Simulation summary

compound & space group & case & experiment & theory & remark & result \\
\hline
Sr-Ir-Pt-Ga compound Sr2Ir3PtGa4 & No. 115 & - & - & GGA-PBEsol & - & average DOS within approximately ±0.4 eV of the Fermi level 0.378 states/eV per atom \\
Zr-Ti-Fe compound ZrTi4Fe5 & No. 123 & neutral Ti-on-Zr antisite, supercell of 40 atoms & - & r2SCAN+rVV10 & doubtful & average DOS within approximately ±0.4 eV of the Fermi level 0.358 states/eV per atom \\
Cd15BiSe16 (cadmium bismuth selenide) & No. 217 & - & - & r²SCAN & - & cell parameter a 12.38 angstrom \\
anti-PbCl2-type Rb2Te & - & (001)-oriented surface, 10.9 Å slab & bulk Rb2Te (phase not stated): band gap 3.3 eV & HSE12s+SOC & - & theoretical electronic band gap 2.07 eV \\